Compound; Symmetry; System; Functional; Energy of substitution [eV]
WTi2SiC4; P3m1, no. 156; substitutional Mo on the W site, 1 in 4; r²SCAN+rVV10; -0.12